Calculated properties

1. SiHCl3* → SiHCl2* + Cl* on Co/Si-terminated CoSi2(110): optB88-vdW//rev-vdW-DF2 (remark: the same calculation in rev-vdW-DF2 missed its lab check; it probably has a faster way to split) E_a from the adsorbed reactant 0.46 eV, transition-state energy relative to the gas-phase reactant -0.07 eV
2. reaction SiHCl2* → SiCl2* + H* on Si-terminated ZrSi2(021) (axes c < a < b): optB88-vdW//rev-vdW-DF2 (remark: the same calculation in rev-vdW-DF2 missed its lab check; the barrier may be too low, as DFT didn't follow the whole path) E_a from the adsorbed reactant 0.53 eV
3. NH3* dissociation to NH2* + H* on Ni-terminated δ-Ni2Si(100) (cell axes ordered b < a < c): rev-vdW-DF2 (remark: this method missed its lab check) E_a from the adsorbed reactant 1.46 eV, transition-state energy relative to the gas-phase reactant 0.23 eV
4. reaction Ti(cyclo[CCHCHCHCH])(N(CH3)2)3* → Ti(N(CH3)2)3* + cyclo[CCHCHCHCH]* on Si-terminated TiSi(210) (axes b < c < a): r2SCAN+rVV10//rev-vdW-DF2 (remark: the same calculation in rev-vdW-DF2 missed its lab check) E_a from the adsorbed reactant 0.99 eV
5. dissociation of adsorbed SiBrN(CH3)2 into adsorbed N(CH3)2 and SiBr on the Si-terminated (112) surface of tetragonal WSi2: r2SCAN+rVV10//rev-vdW-DF2 (remark: the same calculation in rev-vdW-DF2 missed its lab check) E_a from the adsorbed reactant 0.12 eV
6. MoO(OH)* → MoO* + OH* on the Mo/N-terminated β-Mo2N(001) surface: rev-vdW-DF2 (remark: this method missed its lab check) E_a from the adsorbed reactant 1.45 eV
7. ring opening of adsorbed cyclo[C(CH3)(O)CHCHCHCH] to CH3C(O)CHCHCHCH* on Rh(111): RPBE//rev-vdW-DF2 E_a from the adsorbed reactant 0.70 eV
8. splitting of chemisorbed MoF4 into adsorbed MoF3 and a fluorine adatom on Si-terminated Mo5Si3(110): optB88-vdW//rev-vdW-DF2 (remark: the same calculation in rev-vdW-DF2 missed its lab check; the saddle is mainly another motion than the bond's breaking; further bonds break past the saddle) E_a from the adsorbed reactant 0.26 eV